DFT results

LDA gives monoclinic Zr3Hf6ScN12 (P2/m, monoclinic) a ΔE_f of -2.02 eV/atom.

HSE predicts that orthorhombic Th2YGeSi4 (Amm2, orthorhombic) has a net spin moment of 0.00 Bohr magnetons per atom.

r²SCAN+rVV10 gives trigonal Al11Rb3O18 (P-3m1, trigonal) a crystallographic density D_x of 3.70 g/cm^3, an energy relative to competing phases of 54 meV atom⁻¹ and an atomisation energy per atom of 6.08 eV/atom.

r²SCAN gives orthorhombic Lu2Se3 (Fddd, orthorhombic) a crystallographic density D_x of 7.21 g/cm^3, an energy relative to competing phases of -152 meV atom⁻¹ and an atomisation energy per atom of 5.34 eV/atom.